DFT results

Q: What does EAM (force field) give for the (010) surface plane of orthorhombic Al2Cu in Cmcm (17.5 Å film)?
A: The surface energy is 1.3 J/m2.

Task: estimate the DFT (PBEsol) result for the (010) surface of HfZrTiN3 in Imm2 (8.9 Å film).
Answer: surface energy 1.6 J/m2

Q: What does SCAN give for the (001) surface of ZrGeO4 in I41/a (10.5 Å film) (remark: doubtful: it includes the strain energy of another functional's geometry)?
A: The surface energy is 1.2 J/m2.

Task: estimate the revPBE+D3(BJ) result for the (11-20) surface of Ag2In in R3m (9.1 Å film) (remark: doubtful: it includes the strain energy of another functional's geometry).
Answer: surface energy 1.4 J/m2

Task: estimate the PET-OMAD-S (machine-learned potential) result for the (001) surface of AlN in Fm-3m (10.1 Å film).
Answer: surface energy 1.5 J/m2

Q: What does DFT-LDA give for the (010) surface of InI in Cmcm (12.5 Å film) (remark: doubtful: it includes the strain energy of another functional's geometry)?
A: The surface energy is 0.2 J/m2.

Task: estimate the PBEsol+D3(BJ) result for the (11-20) surface plane of trigonal MgZn3O4 in P3m1 (6.6 Å film) (remark: doubtful: it includes the strain energy of another functional's geometry).
Answer: surface energy 1.6 J/m2

Q: What does MACE-MPA-0 (machine-learned potential) give for the (11-20) surface plane of alpha-LiGaO2 in R-3m (8.7 Å film)?
A: The surface energy is 1.4 J/m2.

Q: What does DFT (PBE) give for the (11-20) surface of MnFe2Co in P3m1 (4.9 Å film) (remark: doubtful: it includes the strain energy of another functional's geometry)?
A: The surface energy is 4.0 J/m2.

Task: estimate the DFT (PBE) result for the (10-10) surface plane of rhombohedral InAlSe3 in R32 (7.8 Å film).
Answer: surface energy 0.0 J/m2

Q: What does DFT (PBE) give for the (010) surface of Al2GeSiO7 in Cm (11.8 Å film) (remark: doubtful: it includes the strain energy of another functional's geometry)?
A: The surface energy is 1.5 J/m2.

Task: estimate the LAK result for the (11-20) surface plane of rhombohedral BiSb in R3m (11.1 Å film) (remark: doubtful: it includes the strain energy of another functional's geometry).
Answer: surface energy 0.3 J/m2